1. one O2 molecule on free-standing nanoporous graphene (one C6 ring removed, 6 pore-edge C atoms replaced by N), physisorbed configuration: r2SCAN+rVV10 largest sheet-atom displacement 0.02 Å, total spin moment Ms 2 Bohr magnetons
2. free-standing porous h-BN monolayer (one six-atom ring missing, 6 edge atoms capped with one H each) interacting with a single CH4 molecule, in its physisorption well on the way out: r2SCAN+rVV10 largest sheet-atom displacement 0.21 Å, total spin moment Ms 0.00 Bohr magnetons